{"formula": "0.25 ML O(fcc)/Ir(111)-(2×2)", "case": "C atom (bonded to 2 H and 2 C) of intact adsorbed EtCOOH, surface coverage 0.98 nm⁻²", "xc": "r2SCAN+rVV10", "remark": "at best metastable, as a reacted form is lower", "bond length C-H [Å]": 1.09, "shortest bond length C-C [Å]": 1.50, "longest bond length C-C [Å]": 1.52, "height above the adsorbate-free surface's top heavy atom [Å]": 3.2}
{"formula": "aqueous oxidation of the SiF-Si back bond at a corner site of an H-capped Si10 cluster modelling silicon (111), by H2O2 with HF", "case": "3 extra waters included explicitly, relative to the preassociated etchant at 1 M, multistep oxidation path", "xc": "ωB97M-V/SMD//B3LYP-D4", "remark": "this method missed its lab check", "Gibbs energy barrier at 25 °C (largest rise from the reactants or any minimum reached first) [kJ/mol]": 84.8, "log10 of the Eyring rate per bond in s⁻¹ (25 °C, 1 mol/L of preassociated etchant)": -2.1}
{"formula": "melt-quenched amorphous InGaZnO4 (quench rate 3 K/ps)", "case": "O atom (bonded to 1 In and 2 Zn; 3.75 Å from the defect) at interstitial H (charge +1; as a hydroxyl; nearest metals Ga at 2.5 Å, In at 2.7 Å, Ga at 2.9 Å, In at 3.1 Å and Zn at 3.1 Å)", "xc": "r2SCAN", "remark": "such values missed their lab check; a learned potential made the glass", "quadrupole coupling C_Q of ¹⁷O [MHz]": 4.39, "field-gradient asymmetry η": 0.53}
{"formula": "gaseous GeHEt", "case": "name: ethylhydridogermanium", "xc": "binary-encounter-Bethe (BEB) theory on Hartree-Fock orbitals with an ωB97M-V threshold", "remark": "this method missed its lab check", "peak total electron-impact ionization cross section [Å²]": 10.0}
{"formula": "W-segregated Ir(111)/TiN(001) coincidence interface", "case": "Γ = 1/1.02 atoms/nm², 16:11 interface supercell, twisted by 4.3°, TiN lattice strained 3.6% and 0.3%", "xc": "PBEsol", "remark": "the same calculation in r2SCAN missed its lab check; an idealized interface, with no sites tried inside the TiN", "Rice-Wang change in the work of separation per solute atom (negative if embrittling) (solute on the Ir fracture surface) [eV]": -0.12}
{"formula": "In-Ga-Zn oxide (amorphous, 4:2:3 metal atomic ratio)", "case": "In atom (with a share of the trapped electrons; neighbours O at 2.09, 2.10 and 2.15 Å; nearest metal In at 2.88 Å; 1.86 Å from the defect) at an O vacancy with one H 2.8 Å away (charge -1; as H on metal; the missing O was bonded to 3 In; the metals nearest to the vacant site are In at 1.9 Å, In at 2.0 Å, In at 2.5 Å, In at 3.1 Å and In at 3.2 Å)", "xc": "r2SCAN", "remark": "such values missed their lab check, which had only other elements; a learned potential made the glass; metals trap two of the electrons, and in HSE06 such forms are almost never as stable as charge +1", "quadrupole coupling C_Q of ¹¹⁵In [MHz]": -188, "field-gradient asymmetry η": 0.66}
{"formula": "glassy AlOF", "case": "ligand transfer F* + AlH(CH3)2 → H* + AlF(CH3)2, which hands H to a top Al atom (originally bonded to 4 F and 2 O), cell area 1.39 nm²", "xc": "RPBE//r2SCAN+rVV10", "remark": "not checked against measurements; one site of one small amorphous model; the ligand ends on another atom; the starting site has a lower form", "reaction energy (from the separated reactants to the separated products) [eV]": -0.08, "desorption energy of the gaseous product [eV]": 0.49}
{"formula": "GeS2 glass", "case": "one Cl2 molecule, at the limiting aperture of a single model cell, centered 1.77 Å from the closest atom of the undeformed glass, with a nearest contact of 3.04 Å from diffusant Cl to network S", "xc": "PBE0-D3(BJ) on r2SCAN+rVV10 geometries", "remark": "not checked against measurements; a learned potential made the glass; for the intact gas, which may also react with the glass; the gas reacts beyond the saddle; the barrier is only a lower bound for its path", "barrier to permeation (highest point of the easiest path through the glass, relative to the free gas) [eV]": 0.32, "barrier to diffusion (highest point of the easiest path through the glass, relative to the lowest site) [eV]": 0.72}
{"formula": "(001)-oriented polar orthorhombic Hf0.5Zr0.5O2 (space group Pca2_1) between short-circuited titanium-terminated TiN(111) electrodes", "case": "8 cation planes thick, ordered alloy, rock-salt TiN strained to fit the film, abrupt single-domain model, polarization counted from cubic fluorite, with Ta in place of all the outermost cations and 1/2 O added for each outermost cation at its top interface, at the bottom electrode", "xc": "spin-polarized r2SCAN+rVV10 on geometries relaxed without spin", "remark": "the same calculation in r2SCAN+rVV10 missed its lab check; includes any change in the interface's bonding", "change in the electron barrier on polarization switching (pointing away from the electrode minus toward it) [eV]": 0.51}
{"formula": "wurtzite gallium mononitride", "sg": "P63mc, No. 186", "case": "P_N-F_i pair, charge -1, Cs symmetry, local vibrational mode: the 8th highest of 9, in a phonon gap", "xc": "r2SCAN", "remark": "its lab check passed, but had no case like this; the structure may be metastable in r2SCAN", "harmonic wavenumber [cm-1]": 418}
{"formula": "gallium monophosphide", "sg": "F-43m, No. 216", "case": "recoil event initiated on the gallium sublattice, 144-atom simulation box at 0 K, individual trajectory at recoil energy 13.1 eV, 4 bonded P neighbours, impulse along [-1 1 0.2] at 43° to the direction towards one of them, Ga atom 3.8 Å forward along the recoil axis and 0.5 Å off it", "xc": "r2SCAN molecular dynamics", "kinetic energy of the struck atom (at 6.77 fs) [eV]": 12.29, "kinetic energy of the struck atom (at 8.7 fs) [eV]": 11.81, "kinetic energy of the struck atom (at 12.68 fs) [eV]": 10.61, "kinetic energy of the struck atom (at 19.11 fs) [eV]": 8.87, "kinetic energy of the struck atom (at 26.09 fs) [eV]": 7.65, "kinetic energy of the struck atom (at 39.08 fs) [eV]": 5.41}
{"formula": "Fe adatom on W(211)", "xc": "r2SCAN+rVV10", "remark": "this method missed its lab check on barriers; the slab's magnetism may be an artefact", "hopping diffusion barrier in the easiest direction [eV]": 0.577, "hopping diffusion barrier in the second easiest direction [eV]": 1.627, "barrier for exchange with a surface atom [eV]": 2.173}
{"formula": "Ga-Zn-O in the amorphous phase (Ga:Zn at. ratio 1:2)", "case": "Zn atom (bonded to 4 O; 3.97 Å from the defect) at interstitial H (charge -1; as H on metal; nearest metals Ga at 1.7 Å, Zn at 1.7 Å, Ga at 2.6 Å, Zn at 2.9 Å and Zn at 3.3 Å)", "xc": "LAK on r2SCAN geometries", "remark": "such values missed their lab check; a learned potential made the glass; usually not the lowest form at this charge", "quadrupole coupling C_Q of ⁶⁷Zn [MHz]": 19.5}
{"formula": "wurtzite zinc monoxide", "case": "N_O-H_i pair, N↑ − N↓ equivalent to 1 μB at q = +1 and 0 μB at q = 0, higher-lying local minimum at q = 0", "xc": "HSE06", "remark": "the carrier changes its orbital on the way; one vibration describes it poorly; such barriers missed their lab check, and real ones can be far lower", "classical capture barrier from the configuration-coordinate curves (electron capture at charge +1) [eV]": 0.70}
{"formula": "non-crystalline HfO2 layer over a non-crystalline SiO2 underlayer", "case": "O atom (bonded to 3 Hf at 2.01 to 2.10 Å; 3.1 Å from the defect's centre; 2.7 Å into the amorphous HfO2 from the interface) at an O vacancy with added 2 H (charge -2; 1.1 Å into the amorphous HfO2 from the interface) in a stack", "xc": "r2SCAN ΔSCF on HSE06 geometries", "remark": "atoms' shifts narrowly missed their lab check; one small model of the interface", "core-level O 1s binding-energy shift (relative to the mean line inside the amorphous HfO2 without the defect) [eV]": -0.62}
{"formula": "reaction Ru(acac)3* → Ru(CH3C(O)CHC(CH2)O)(acac)2* + H* on Al/Ru-terminated RuAl(110)", "case": "acac: acetylacetonate", "xc": "rev-vdW-DF2", "remark": "the barrier may be far too high, as the path may not begin at the reactant's lowest pose", "C-H distance in the transition state (breaking bond) [Å]": 1.46, "magnitude of the transition state's imaginary frequency (rigid slab) [cm-1]": 789, "net Bader charge on the adsorbate in the transition state [e]": -2.20, "zero-point correction to the forward barrier [eV]": -0.13}
{"formula": "wurtzite aluminium nitride", "case": "Zr_Al-Va_N pair, charge +1, spin 1/2, about Cs symmetry, nucleus: Zr with 4 N at 2.04 to 2.79 Å, part of the defect and with the most spin", "xc": "HSE06", "remark": "hardly checked against measurements for such a metal; much of the isotropic part may be the PAW potential's error; the isotropic part is numerically unsure by about 3 MHz; the orbital term is left out, and may be large; the isotropic part lacks core polarization", "principal ⁹¹Zr hyperfine value (smallest in size) [MHz]": -4.06, "principal ⁹¹Zr hyperfine value (middle in size) [MHz]": 25.3, "principal ⁹¹Zr hyperfine value (largest in size) [MHz]": 61.7}
{"formula": "α-cristobalite SiO2(101) with 4.9 single silanols per nm²", "case": "band of the antisymmetric Mo-Cl stretch of Cl bonded to Mo (one mode per cell) at the reacting site after the step O-MoCl4* + AlMe3 → O-MoMeCl3* + AlMe2Cl (earlier: MoCl5 binds at O-H and loses Cl as HCl), 1.6 nm² cell", "xc": "r2SCAN+rVV10", "remark": "not checked against measurements; the product may have lower forms; less sure, as it couples to atoms that were held", "infrared intensity (per cell, field normal to the surface) [km/mol]": 2.8}
{"formula": "solid Mn(C13H23)2 (C13H23 has SMILES C=C(C=C([CH2-])C(C)(C)C)C(C)(C)C)", "case": "4 formula units per primitive cell of the C2/c molecular crystal", "xc": "rev-vdW-DF2", "mean Mn-C bond length [Å]": 2.245, "shortest intermolecular C-H contact [Å]": 2.68, "shortest intermolecular H-H contact [Å]": 2.21, "shortest intermolecular C-C contact [Å]": 3.49}
{"formula": "near-interfacial arsenic vacancy in the Al2O3/In0.5Ga0.5As(110) system", "case": "at 5.0 Å into In0.5Ga0.5As off interface 1, the In0.5Ga0.5As (110) upper face bordering Al2O3, with bonds to 2 Ga and 2 In", "xc": "HSE06", "remark": "one site in one model; a metastable level; includes a wider rearrangement of the stack; this method missed its lab check", "transition level above valence band of In0.5Ga0.5As (0/-1) [eV]": 0.28, "transition level below conduction band of In0.5Ga0.5As (0/-1) [eV]": 0.24, "transition level above valence band of amorphous Al2O3 (0/-1) [eV]": 4.34, "transition level below conduction band of amorphous Al2O3 (0/-1) [eV]": 1.10}
{"formula": "Al3Ni2", "sg": "P-3m1, No. 164", "case": "Pt_Al center, energetically preferred site among the inequivalent ones", "xc": "r2SCAN", "remark": "not checked against measurements", "solution energy (against bulk Pt and bulk Al) [eV]": 0.57}
{"formula": "an extra Be atom in porous organosilicate glass (SiCOH) with two methyl groups to three Si", "case": "mean over cells' lowest sites", "xc": "HSE06 on r2SCAN geometries", "remark": "not checked against measurements; the glass is a bond-switching model", "transition level above valence band (+2/0) [eV]": 3.14}
{"formula": "Mn_6 cluster adsorbed on Pt(111)", "case": "most stable configuration found, no reaction with the surface", "xc": "r2SCAN+rVV10", "remark": "this method missed its lab check; the program warned about an electronic state", "binding energy per atom against isolated adatoms (positive if bound) [eV]": -0.11, "energy to detach one atom as an isolated adatom [eV]": -0.15, "binding energy per atom against free atoms (positive if bound) [eV]": 4.16, "energy to split into adsorbed clusters of 4 and 2 atoms [eV]": -0.07, "energy to split into adsorbed clusters of 3 and 3 atoms [eV]": -0.26}
{"formula": "bare Rh(111) substrate", "case": "ordered monolayer of the thiol C11H24OS (R-SH → RS* + ½ H2, R = 11-hydroxyundecyl), Γ = 4.6 molecules nm⁻², 2/cell", "xc": "rev-vdW-DF2", "number of gauche bonds in the tails [per cell]": 0, "mean number of bonds to the surface [per molecule]": 3, "mean bond length from the molecule's S to the surface's Rh [Å]": 2.38}